Simulation summary

Bi2SSe2 (space group No. 62), (001) slab, 5.8 Å thick film; MS0; IP 5.29 eV